{"compound": "WTa2ZrC4", "space_group": "I-4m2, #119", "system": "(100) slab, d_slab = 11.2 Å", "method": "r2SCAN+SOC", "D(E) averaged from about 0.2 eV below to about 0.2 eV above E_F [states/eV per atom]": 0.295}
{"compound": "IrSr4O6", "space_group": "R-3c, #167", "system": "As_O, 1 of 24 replaced", "method": "HSE06", "remark": "doubtful", "computed largest spacing between adjacent energy levels near the Fermi level [eV]": 1.063}
{"compound": "Fr2Pd3Te4", "space_group": "Fmmm", "system": "(110) surface, 6.0 Å film", "method": "r2SCAN", "electron affinity χ [eV]": 3.18}
{"compound": "Zn2WO4", "space_group": "C2/c", "system": "(001) surface, 10.8 Å film", "method": "HISS", "remark": "doubtful: the cells may differ in a second way, such as a distortion that only some of them made, so their differences needn't come from the stated change", "electron affinity χ [eV]": 2.93}
{"compound": "MgCa2AsSb", "space_group": "Cmc21, #36", "system": "Na_Ca (9-fold site), 1 of 12 replaced", "method": "LDA", "remark": "doubtful: it includes the strain energy of another functional's geometry", "ΔE_sub [eV]": 1.87}
{"compound": "InYSe3", "space_group": "P3m1, #156", "method": "rSCAN", "CBM effective mass [m_e]": 0.19}
{"compound": "BeAg2SnTe4", "space_group": "I-42m", "method": "PET-MAD-S 1.6 (machine-learned potential)", "formation enthalpy [eV/atom]": -0.24}
{"compound": "NpP", "space_group": "Pm-3m, #221", "method": "OFR2", "net magnetic moment μ [μ_B/atom]": 1.90}
{"compound": "TiZrAs", "system": "(100) thin film, film thickness ~8 Å", "method": "r2SCAN", "D(E) averaged from about 0.2 eV below to about 0.2 eV above E_F [states/eV per atom]": 0.949}
{"compound": "AlB7Sb8", "space_group": "Imm2, #44", "method": "TASK", "m_h* (harmonic average over directions) [m_e]": 0.210}
{"compound": "AlMnSi", "space_group": "P4/nmm, #129", "method": "optB86b-vdW+SOC", "computed bandgap energy [eV]": 0.00}
{"compound": "InSb3Se4Te2", "system": "free-standing 2D crystal", "method": "HSE06", "remark": "doubtful", "electron affinity χ [eV]": 4.79}
{"compound": "MgTaRu2", "space_group": "Fm-3m", "system": "Hf substituting for Ta, 25% Hf", "method": "LDA+SOC", "remark": "doubtful: differences from other cells or methods may come from unequal k-meshes, smearings or other settings", "D(E) averaged from about 0.4 eV below to about 0.4 eV above E_F [states/eV per atom]": 0.766}
{"compound": "Ti5In2Bi", "space_group": "I4/mmm", "method": "r2SCAN", "lattice parameter a [Å]": 4.209, "unit-cell parameter c [Å]": 16.94}
{"compound": "AuZr2B2", "space_group": "Cmmm, #65", "system": "(110) slab, d_slab = 12.2 Å", "method": "PET-MAD-S 1.6 (machine-learned potential)", "γ_surf [J/m2]": 2.49}
{"compound": "Zn3Ir4Si", "space_group": "I4/mmm, #139", "system": "O_i⁰, 32-atom simulation cell, with respect to the elemental phases", "method": "optPBE-vdW", "remark": "doubtful: it includes the strain energy of another functional's geometry", "formation enthalpy [eV]": 1.90}